Calculated properties

* TlFeTe2 (C2/m): r²SCAN+rVV10 largest atomic magnetic moment 3.23 μ_B, μ0M 0.00 T, energy of the lowest non-ferromagnetic order relative to the ferromagnetic state -299 meV per magnetic atom
* monoclinic CoRuO2(BO3) (No. 14): r²SCAN+U largest atomic magnetic moment 2.56 μ_B, μ0M 0.00 T, energy of the lowest non-ferromagnetic order relative to the ferromagnetic state -106 meV per magnetic atom